Within r2SCAN meta-GGA, K4P2O7 in No. 194 is found to have an energy above hull of 23 meV/atom, a cohesive energy of 4.74 eV/atom and a density of 2.43 g/cm³. In experiments on K4P2O7 (phase not stated), the density is 2.33 g/cm³. Within r2SCAN meta-GGA, the holmium rhodium tin silicide Ho3Rh9Sn3Si2 in No. 189 is found to have a plasma energy (a) of 1.3 eV and a plasma energy (c) of 3.7 eV.